DFT results

Formula & Symmetry & System & Theory & Remark & Result \\
\hline
antipolar Pbca ZrO2 (100) slab in vacuum (6 cation layers) & - & indices referred to a 10.1 × 5.3 × 5.1 Å cell, 2 O adsorbed as peroxide per 27 Å² surface cell on each side & LDA on r2SCAN+rVV10 geometries & not checked against measurements; the bare film is only metastable & energy change from the bare film (per O added as a peroxide, taking up O2, negative if favorable) -0.224 eV \\
α-cristobalite SiO2(101) with 4.9 NH2 per nm² & - & etch step (*O)3Si(NH2) + HF(g) + H2O(g) → (*O)3SiF + H2O(g) + NH3(g) (HF replacing NH2, with H2O as the proton's relay), 1.63 nm² cell & r2SCAN+rVV10 & the surface is metastable, as it has a lower form & length of the new Si-F bond in the product 1.58 Å \\
ordered Ga0.25Al0.75P & P-43m & gold atom occupying an aluminum lattice site, ordered alloy, under the most favorable growth conditions for the defect, Δμ_Au = 0 eV and Δμ_Al = -1.18 eV relative to the elemental phases & r2SCAN with HSE06 band edges & not checked against measurements & formation energy with Fermi level at valence band top (charge +1) 1.65 eV; formation energy with Fermi level at valence band top (charge 0) 2.00 eV; formation energy with Fermi level at valence band top (charge -1) 3.04 eV; formation energy with Fermi level at valence band top (charge -2) 4.54 eV; formation energy with Fermi level in mid gap 1.89 eV \\
gas-phase protolysis Mo((CH3)3CN)2Cl2 + CH3OH → Mo((CH3)3CN)2(CH3O)Cl + HCl & - & - & transition-state theory with Eckart tunneling on PW6B95-D3(BJ)//ωB97X-D3(BJ) & the same calculation in ωB97M-V missed its lab check on rates & log10 of the rate constant in cm³ molecule⁻¹ s⁻¹ (100 °C, high-pressure limit) -19.9; log10 of the rate constant in cm³ molecule⁻¹ s⁻¹ (200 °C, high-pressure limit) -18.8; log10 of the rate constant in cm³ molecule⁻¹ s⁻¹ (300 °C, high-pressure limit) -18.0; log10 of the rate constant in cm³ molecule⁻¹ s⁻¹ (400 °C, high-pressure limit) -17.5 \\
loss of one H atom from adsorbed CH3CH2I to the Ir(111) surface, leaving CH3CHI* and H*, at a PF3 precoverage of 2.9 per nm² & - & in-plane cell area 1.03 nm² & RPBE//rev-vdW-DF2 & an adsorbed state may be short-lived; further bonds break past the saddle & reverse activation barrier from the separately adsorbed products 0.65 eV \\
reaction Ni(Me-amd)2* → Ni(CH3NC(CH3)NCH2)(Me-amd)* + H* on Al/Ni-terminated NiAl(110) precovered with 12.2 Al per nm² & - & 1.64 nm² cell, Me-amd: N,N'-dimethylacetamidinate & harmonic transition-state theory on r2SCAN+rVV10//rev-vdW-DF2 & the same calculation in rev-vdW-DF2 missed its lab check on clean surfaces' barriers; the surface itself rearranges; an adsorbed state may be short-lived; may be too fast, as any rise to the separated fragments isn't counted & log10 of the forward rate constant in s⁻¹ (200 °C) -4.1; log10 of the forward rate constant in s⁻¹ (300 °C) -1.0; log10 of the forward rate constant in s⁻¹ (400 °C) 1.1 \\
bare RuAl(110) & - & ordered monolayer of the alkyne C12H5F17 (R-C≡CH → RCC* + ½ H2, R = 1H,1H,2H,2H-perfluorodecyl), 2.28 molecules per nm², 2 per cell & rev-vdW-DF2 & r2SCAN+rVV10's magnetism here may be an artefact & number of gauche bonds in the tails 0 per cell; mean number of bonds to the surface 4 per molecule; mean bond length from the molecule's C to the surface's Ru 2.07 Å; mean bond length from the molecule's C to the surface's Al 2.23 Å \\
bare alpha-Al2O3 (1-102) & - & Si atom (in C3H9Si; bonded to 3 C, and to O of the surface) of reacted SiMe3Cl (split into C3H9Si (on O) and Cl (on Al)), adsorbed at an areal density of 0.82/nm² & r2SCAN+rVV10 & other products may be lower & shortest bond length Si-C 1.85 Å; longest bond length Si-C 1.87 Å; bond length Si-O (to the surface) 1.70 Å; height above the adsorbate-free surface's top heavy atom 1.9 Å \\
ferroelectric t-PbZr0.5Ti0.5O3(001) (P4mm) between (001)-oriented platinum plates with no voltage across them & - & 16 cation planes thick, ending in (Zr,Ti)O2 below and PbO above, ordered alloy, fcc Pt strained to fit the film, abrupt single-domain model, polarized away from the top interface, at the interface that the polarization points away from & r2SCAN+rVV10 & not checked against measurements & distance from the film's outermost cations to the electrode's first plane 2.59 Å; buckling of the electrode's first plane 0.29 Å; Bader charge of the nearer half of the electrode 0.85 e/nm²; mean Bader charge of the film's outermost O -1.08 e; greatest height of the film's O beyond its outermost cations 0.55 Å \\
amorphous oxide of Ga and Zn in the atomic ratio 1:2 & - & Ga atom (bonded to 4 O; 2.63 Å from the defect) at an O vacancy holding two H (charge +2; as one H on metal and a hydroxyl; the missing O was bonded to 1 Ga and 3 Zn; nearest metals Ga at 1.7 Å, Zn at 2.1 Å, Zn at 2.3 Å, Zn at 2.9 Å and Ga at 3.4 Å) & r2SCAN & such values missed their lab check; a learned potential made the glass & quadrupole coupling C_Q of ⁷¹Ga 9.2 MHz; field-gradient asymmetry η 0.67 \\
F-terminated amorphous HfO2 (6.7 F nm⁻²) & - & Cl atom (bonded to B, and to Hf of the surface; Cl-B 1.87 Å, Cl-surface Hf 3.00 Å) of intact adsorbed BCl3, adsorbed at an areal density of 0.84/nm² & HSE06 ΔSCF on r2SCAN+rVV10 geometries & its lab check passed, but had no case like this; one small patch, and a learned potential made the glass; the surface is metastable, as it has a lower form & core-level Cl 2p3/2 binding energy (from the vacuum level of the adsorbate-free surface, calibrated to one measured line) 204.83 eV \\
interstitial O near the interface of amorphous La2O3 on amorphous SiO2 & - & 3.3 Å into the amorphous La2O3 from interface 1, bonded to 3 La + 1 O at charge 0, bonded to 4 La at charge -2 & HISS & one site in one model; the defect moves or rebonds away from this site; not converged with the cell's size; the same calculation in HSE06 missed its lab check & effective correlation energy U (charge -1) -1.02 eV \\
reaction Ni(iPr-dad)2(g) + 38 O3(g) → Ni(s) + 12 CO2(g) + 4 HCN(g) + 38 O2(g) + 14 H2O(g) & - & iPr-dad: 1,4-diisopropyl-1,4-diazabutadiene & rev-vdW-DF2 & this method missed its lab check, putting depositions too far uphill & electronic reaction energy -121.15 eV; reaction free energy with each gas at 1 bar (200 °C) -141.79 eV; reaction free energy with each gas at 1 bar (300 °C) -146.12 eV; reaction free energy with each gas at 1 bar (400 °C) -150.35 eV \\
interstitial H near the Ge(001)/HfO2 interface & - & 7.0 Å from interface 1 into the Ge, upper Ge(001)–HfO2 interface, q = +1: bonded to 2 Ge, q = -1: bonded to 1 Ge & TASK & one site in one model; the same calculation in HSE06 missed its lab check & transition level above valence band of Ge (+1/-1) 0.35 eV \\
surface reaction RhF6(ads) + Si(ads) → RhF5(ads) + SiF(ads) on Rh(111) bearing 9.9 preadsorbed Si per nm² & - & in-plane cell area 1.01 nm² & rev-vdW-DF2 & this method missed its lab check on clean surfaces' barriers; an adsorbed state may be short-lived; it may split as it lands; the surface itself rearranges; only an estimate, as no saddle converged & activation barrier from the separately adsorbed reactants 0.67 eV \\
loss of one H atom from adsorbed CH3CH2OH to the Mo(110) surface, leaving CH3CHOH* and H*, at a (CH3)3CN precoverage of 2.9 per nm² & - & in-plane cell area 1.75 nm² & rev-vdW-DF2 & this method missed its lab check on clean surfaces' barriers; any barrier to entering the layer is left out & energy of the transition state relative to the gas-phase reactant 0.11 eV \\
interstitial O in amorphous In-Ga-Zn oxide (In:Ga:Zn = 1:3:2) & - & mean over sites & DD-PBE0 + transition-state theory with r2SCAN prefactors & a learned potential made the glass; not checked against measurements; it may sooner change its charge at some sites; a lower hop is often missed & log10 of the lowest-barrier hop's rate per second (charge -2, the spare oxide ion moves on, at 100 °C) 0.0; log10 of the lowest-barrier hop's rate per second (charge -2, the spare oxide ion moves on, at 250 °C) 3.7; log10 of the lowest-barrier hop's rate per second (charge -2, the spare oxide ion moves on, at 400 °C) 5.8 \\
4H-SiC & P63mc & F on C's site next to vanadium (V, which isn't a vacancy) on Si's site, 4H polytype, charge +3, spin 1/2, on the quasi-cubic site of C and the quasi-cubic site of Si, about C1 symmetry, nucleus: F with 1 Si at 1.82 Å, part of the defect, 2.82 Å from the atom with the most spin & r2SCAN on HSE06 geometries & rough, as it's sensitive to the k-mesh; in a test radical the isotropic part was over 25% off the all-electron value & isotropic ¹⁹F hyperfine coupling a 10.0 MHz; axial ¹⁹F hyperfine coupling b (A∥ = a + 2b) 2.06 MHz \\
amorphous oxide of In and Zn in the atomic ratio 1:2 & - & O atom (bonded to 1 In and 3 Zn; 2.26 Å from the defect) at an O vacancy (charge +2; the missing O was bonded to 2 In and 2 Zn; nearest metals In at 2.4 Å, Zn at 2.5 Å, Zn at 2.7 Å, In at 2.8 Å and Zn at 2.9 Å) & r2SCAN & not checked against measurements; a learned potential made the glass; includes a lasting rearrangement of the glass; without the cell's charged background, about 0.2 eV higher per unit of positive charge; with the core hole its sign may differ & initial-state O 1s binding-energy shift (relative to its element's mean in the defect-free film) 0.20 eV; initial-state O 1s binding-energy shift (relative to the same atom without the defect) 0.44 eV \\
porous low-k organosilicate glass (SiCOH) with two methyl groups per three Si atoms (simulated as Si27C18O45H54) & - & reaction Si-O + H2S → Si-SH + H-O of one molecule with one Si-O bond, lowest obtained in a survey of bonds of the same type & r2SCAN+rVV10 & this method missed its lab check on reaction energies; the glass is a bond-switching model & reaction energy (from the free gas and the empty glass, negative if favourable) 0.17 eV \\
the aqueous cleavage of the Si-O bond of Si(OH)2F-OSi(OH)3 (a cluster model of SiO2) by H3PO4 & - & 1 further explicit water, etchant at 1 mol/L, an alternative to the lowest path found, associative path & ωB97M-V/C-PCM//B3LYP-D4 & this method missed its lab check & Gibbs energy barrier at 25 °C (largest rise from the reactants or any minimum reached first) 57.9 kJ/mol \\
an extra N atom in amorphous Mo2C & - & mean over cells, without zero-point energy & RPBE on rescaled r2SCAN geometries & not checked against measurements; a saddle's energy may be too low, if the glass itself settled; a most stable site has a host atom moved to another place, and a lower one may have been missed; a cell of the glass isn't fully settled; the settled glass's own saddles weren't calculated, which makes the barrier unsure; for H in metallic glasses such barriers are mostly above the measured ones; a learned potential made the glass & activation energy of diffusion 2.26 eV \\
one additional B atom incorporated in an amorphous Ti37Al27C36 matrix & - & in one cell, at the most stable site, with nearby atoms C 1.53, C 1.68, Ti 2.23, Ti 2.32, Ti 2.38, Ti 2.40, Ti 2.41, Ti 2.54, Ti 2.66 Å away & r2SCAN & a most stable site has a host atom moved to another place, and a lower one may have been missed; a learned potential made the glass & vibrational frequency of B in the fixed host (lowest of three modes) 486 cm⁻¹; vibrational frequency of B in the fixed host (middle of three modes) 601 cm⁻¹; vibrational frequency of B in the fixed host (highest of three modes) 848 cm⁻¹ \\
the reaction Ta((CH3)3CN)(N(CH3)2)2(NH)* + H* → Ta((CH3)3CN)(N(CH3)2)(NH)* + HN(CH3)2* on N-terminated ε-TaN(10-11) & - & - & harmonic transition-state theory on r2SCAN+rVV10//rev-vdW-DF2 & the same calculation in rev-vdW-DF2 missed its lab check on barriers & log10 of the forward rate constant in s⁻¹ (200 °C, per site at unit coverages) -9.8; log10 of the forward rate constant in s⁻¹ (300 °C, per site at unit coverages) -5.9; log10 of the forward rate constant in s⁻¹ (400 °C, per site at unit coverages) -3.1; log10 of the backward rate constant in s⁻¹ (300 °C, per site at unit coverages) -9.7 \\